Computed values

wurtzite GaN with Sb on 25% of the cation sites, stress-free, one quasi-random Ga36Sb12N48 cell
functional: r²SCAN+rVV10
remark: not checked against measurements
lattice constant a: 3.311 Å
lattice constant c: 5.298 Å